## chalcopyrite-type ZnSiP<sub>2</sub>, at p = 5 GPa
PBE0 results
computed smallest direct gap: 2.539 eV
experimental value: ZnSiP2 (I-42d) at ambient pressure: smallest direct gap = 2.96 eV (300 K, electroreflectance)

## sodium lutetium ruthenium hydride (NaLuRuH<sub>6</sub>) [No. 216]
HSE06 results
computed band gap: 4.1 eV

## AgNO<sub>3</sub> [No. 167]
AM05 results
computed band gap: 1.8 eV

## magnesium zinc cadmium oxide (MgZn<sub>5</sub>CdO<sub>7</sub>) [No. 8]
GW (G0W0@r2SCAN) results
computed smallest direct gap: 2.266 eV

## lutetium tantalum nitride (LuTaN<sub>2</sub>) [No. 194]
LDA results
density of states within about 0.2 eV of the Fermi level: 0.019 states/eV per atom

## scandium tin telluride (ScSnTe) [No. 129], at p = 4 GPa
r2SCAN results
lattice constant a: 4.026 Å
lattice constant c: 8.845 Å
density: 6.747 g/cm³
mean distance to the nearest neighbour: 2.934 Å
shortest distance from Sc to its first shell of neighbours: 2.977 Å
longest distance from Sc to its first shell of neighbours: 3.174 Å

## Ag<sub>2</sub>ZnSiSe<sub>4</sub> [No. 121], same cell size and shape as Ag<sub>2</sub>ZnSiS<sub>4</sub>
r2SCAN+D3(BJ)-ATM results
lowest optical phonon at the zone centre (negative if imaginary): -32.39 cm⁻¹
mean electronic relative permittivity: 7.310
long-wavelength refractive index (mean over directions): 2.704

## magnesium bismuth oxide (MgBi<sub>2</sub>O<sub>6</sub>) [No. 162]
SevenNet-0 (machine-learned potential) results
lowest optical phonon at the zone centre (negative if imaginary): 41.96 cm⁻¹

## Na<sub>3</sub>Sc<sub>2</sub>AlSb<sub>3</sub>H<sub>3</sub> [No. 146]
PBEsol results
mean electron effective mass: 0.56 m_e

## Sr2AuSb [Amm2]
PBEsol results
bulk modulus: 42 GPa

## strontium cadmium fluoride (SrCd<sub>2</sub>F<sub>6</sub>) [No. 162]
PBEsol results
static dielectric constant: 8

## Rh-Pt-Pd compound RhPt<sub>2</sub>Pd [No. 123]
PBEsol results
elastic Debye temperature: 311.1 K

## rhenium titanium molybdenum sulfide (ReTiMoS<sub>6</sub>) [No. 156]
r2SCAN+D3(BJ) results
formation energy: -1.0 eV/atom

## lead mercury tin telluride (Pb<sub>3</sub>HgSn<sub>2</sub>Te<sub>6</sub>) [No. 38]
r2SCAN results
density of states within about 0.4 eV of the Fermi level: 0.247 states/eV per atom

## Ru-Al-Sn compound Ru<sub>4</sub>AlSn<sub>3</sub> [No. 229]
SCAN results
computed band gap: 0.0 eV

## ordered Al<sub>0.8</sub>Ga<sub>0.2</sub>N [No. 71], under biaxial strain of -3.6% in the (001) plane, other dimensions fixed
r2SCAN results
static dielectric constant: 17

## rubidium tin antimonide (RbSnSb) [No. 156]
r2SCAN results
formation energy: -0.4 eV/atom

## CaMgAsBr [P4/nmm]
MACE-MPA-0 (machine-learned potential) results
remark: without LO-TO splitting
highest zone-center phonon frequency: 243 cm-1

## cesium potassium lanthanum iodide (Cs<sub>2</sub>KLaI<sub>6</sub>) [No. 225]
SG4 results
formation energy: -1.6 eV/atom

## ordered Sn<sub>0.875</sub>Si<sub>0.125</sub> [No. 160], +1.5% equibiaxial strain in (11-20)
r2SCAN results
strain normal to the (11-20) plane: -0.881 %

## YCo3B2 [P6/mmm], at 15 GPa
HSEsol results
lowest optical phonon at the zone centre (negative if imaginary): 184.4 cm⁻¹

## barium calcium nickel silicide (BaCaNi<sub>2</sub>Si<sub>2</sub>) [No. 99]
r2SCAN results
lowest optical phonon at the zone centre (negative if imaginary): 82.07 cm⁻¹

## zirconium vanadium boride (Zr<sub>2</sub>VB<sub>4</sub>) [No. 71], under biaxial strain of +2.4% in the (001) plane, other dimensions fixed
PBEsol results
density of states within about 0.2 eV of the Fermi level: 0.480 states/eV per atom
energy relative to the unstrained cell: 18.96 meV/atom
mean in-plane stress, positive in tension: 11.15 GPa

## Sr-Y-Au-Ga compound SrYAu<sub>2</sub>Ga<sub>2</sub> [No. 164]
PBEsol results
density of states within about 0.2 eV of the Fermi level: 0.503 states/eV per atom
shear modulus (Hill average): 37.31 GPa
Young's modulus (Hill average): 94.74 GPa
elastic constant C11: 159.2 GPa
elastic constant C12: 57.96 GPa
elastic constant C13: 34.55 GPa

## RbAgMg2Sb2 [P4mm]
HSE06 results
remark: doubtful: it includes the strain energy of another functional's geometry
energy of mixing from RbMgSb and AgMgSb in the P4/nmm structure: 29.47 meV/atom

## lutetium copper oxide (LuCuO<sub>2</sub>) [No. 166]
LDA results
remark: without LO-TO splitting
highest zone-center phonon frequency: 710 cm-1

## Ti3HfZn4 [P4/mmm]
PBEsol results
computed band gap: 0.0 eV

## Li-Ag-Cu compound Li<sub>5</sub>AgCu<sub>4</sub> [No. 65]
mBEEF results
density of states within about 0.2 eV of the Fermi level: 0.304 states/eV per atom

## ZrNi6Si4 [P-6m2]
vdW-DF3-opt2 results
density of states within about 0.4 eV of the Fermi level: 0.502 states/eV per atom

## zircon-type YVO<sub>4</sub>
PBEsol results
formation energy: -3.1 eV/atom

## Lu<sub>2</sub>O<sub>2</sub>Se [No. 164], same cell size and shape as Y<sub>2</sub>O<sub>2</sub>Se
HSE06 results
computed band gap: 2.8 eV

## Sc-Ir-Al compound ScIr<sub>2</sub>Al<sub>3</sub> [No. 191]
BLYP results
remark: doubtful: it includes the strain energy of another functional's geometry
formation energy: -0.8 eV/atom